Simulation summary

Task: estimate the PBEsol result for an individual Au atom on the (110) surface of Ir.
Answer: d(ad–Ir), shortest, most stable site 2.69 Å, height h at the preferred adsorption site, above the top atom of the clean surface 1.41 Å, q_Bader at the most stable adsorption site -0.16 e and Hirshfeld spin moment (absolute value) of the adsorbed atom at its global-minimum adsorption site 0.00 μB